DFT results

compound & symmetry & case & method & net spin magnetisation per cell [μ_B] & highest spin magnetic moment among all atomic sites [μ_B] \\
\hline
Ge$_{2}$N$_{2}$O & Cmc2$_{1}$ & Re on the Ge site, 8.33% Re substitution & r2SCAN & 1 & 0.445 \\
Ag$_{3}$ScAs$_{2}$O$_{8}$ & C2/m & N on the O site (site 1 of 3), 1 out of 16 & r2SCAN+rVV10 & 1 & 0.626 \\